First-principles data

## vacant O site near the boundary between non-crystalline La2O3 and non-crystalline SiO2, 2.4 Å from interface 1 on the amorphous La2O3 side
DFT (r2SCAN) results
remark: one site in one model; the glass itself may hold the carrier; the same calculation in HSE06 missed its lab check
ε(+1/0) − E_VBM, a-La2O3: 3.18 eV

## an O vacancy near the interface of amorphous La2O3 on amorphous HfO2, 0.5 Å into the amorphous HfO2 from interface 1
TASK results
remark: one site in one model; the same calculation in HSE06 missed its lab check
ε(+1/0) − E_VBM, a-La2O3: 3.21 eV
ε(0/-1) − E_VBM, a-La2O3: 3.58 eV